Computed values

- rhombohedral CdHg₃Se₄ in R3m: r2SCAN meta-GGA G_Hill 13.90 GPa, Young's modulus E in the Hill approximation 38.18 GPa, elastic stiffness constant C11 74.39 GPa, elastic stiffness constant C12 41.23 GPa, elastic stiffness constant C13 36.07 GPa, elastic stiffness constant C33 78.33 GPa
- monoclinic CoNi₂Ag₃Pt₆ in Pm: EAM (force field) G_Hill 37.92 GPa, Young's modulus E in the Hill approximation 106.8 GPa, ν_VRH 0.408, longitudinal sound speed in the polycrystalline material 3.861 km s⁻¹, polycrystalline shear wave velocity 1.524 km s⁻¹, elastic Debye temperature θD 212.5 K
- tetragonal CaHfN₂ in I4₁/amd: PET-MAD-S 1.6 (machine-learned potential) G_Hill 65.82 GPa, Young's modulus E in the Hill approximation 174.9 GPa, elastic stiffness constant C11 362.9 GPa, elastic stiffness constant C12 88.84 GPa, elastic stiffness constant C13 74.50 GPa, elastic stiffness constant C33 331.0 GPa
- monoclinic Hf₅Fe in C2/m: SevenNet-l3i5 (machine-learned potential) G_Hill 25.20 GPa, Young's modulus E in the Hill approximation 70.26 GPa, ν_VRH 0.394, longitudinal sound speed in the polycrystalline material 3.341 km s⁻¹, polycrystalline shear wave velocity 1.397 km s⁻¹, elastic Debye temperature θD 172.4 K
- SrAgAs in Immm: r2SCAN meta-GGA G_Hill 30.39 GPa, Young's modulus E in the Hill approximation 76.40 GPa, energy relative to the P6̄m2 phase 107.3 meV per atom, ν_VRH 0.257, longitudinal sound speed in the polycrystalline material 3.961 km s⁻¹, polycrystalline shear wave velocity 2.265 km s⁻¹
- cubic BaTiSe₃ in Pm3̄m: HISS G_Hill 35.55 GPa, Young's modulus E in the Hill approximation 91.57 GPa, elastic stiffness constant C11 114.0 GPa, elastic stiffness constant C12 51.07 GPa, elastic stiffness constant C44 38.57 GPa, ν_VRH 0.288
- rhombohedral Sc₂SeTe₂ in R3̄m: r²SCAN+rVV10 G_Hill 22.42 GPa, Young's modulus E in the Hill approximation 54.72 GPa, elastic stiffness constant C11 88.55 GPa, elastic stiffness constant C12 20.86 GPa, elastic stiffness constant C13 12.17 GPa
- orthorhombic Ce₄Pt₃GeIn₂ in Amm2: DFT (PBEsol) G_Hill 39.10 GPa, Young's modulus E in the Hill approximation 104.0 GPa, ν_VRH 0.330, longitudinal sound speed in the polycrystalline material 3.793 km s⁻¹, polycrystalline shear wave velocity 1.913 km s⁻¹, elastic Debye temperature θD 226.2 K
- tetragonal BaLaAl₂O₆ in P4/mmm: PET-OMat-S (machine-learned potential) G_Hill 78.68 GPa, Young's modulus E in the Hill approximation 203.4 GPa, elastic stiffness constant C11 230.5 GPa, elastic stiffness constant C12 134.2 GPa, elastic stiffness constant C13 122.5 GPa, elastic stiffness constant C33 254.3 GPa
- tetragonal MgRh₂CoC in P4/mmm: SevenNet-l3i5 (machine-learned potential) G_Hill 57.67 GPa, Young's modulus E in the Hill approximation 158.5 GPa, elastic stiffness constant C11 338.7 GPa, elastic stiffness constant C12 141.6 GPa, elastic stiffness constant C13 156.3 GPa, elastic stiffness constant C33 302.3 GPa
- cubic LiZrIrSn in F4̄3m: PET-OMat-S (machine-learned potential) G_Hill 71.64 GPa, Young's modulus E in the Hill approximation 183.1 GPa, elastic stiffness constant C11 199.4 GPa, elastic stiffness constant C12 106.3 GPa, elastic stiffness constant C44 95.67 GPa, ν_VRH 0.278
- rhombohedral Pb₂MgSn₂Se₅ in R3̄m: PET-OMat-S (machine-learned potential) G_Hill 22.63 GPa, Young's modulus E in the Hill approximation 58.56 GPa, elastic stiffness constant C11 70.49 GPa, elastic stiffness constant C12 29.46 GPa, elastic stiffness constant C13 38.34 GPa, elastic stiffness constant C33 74.30 GPa